First-principles data

- perovskite-phase CaTiO$_3$ with 2 niobium substituted for titanium and 1 calcium vacancy for every 8 formula units, most favorable arrangement found, cell and ions relaxed, space group P1, referred to pseudo-cubic axes a ≤ b ≤ c: PBEsol (remark: not checked against measurements) cell parameter a 3.816 angstrom, lattice parameter b 3.824 angstrom, c-axis length 3.834 angstrom, unit-cell volume per formula unit (V/Z) 55.93 Å^3, mean angle subtended at a shared anion by adjacent octahedral cations 153.8 degrees, largest deviation of α, β or γ from 90° 1.2 degrees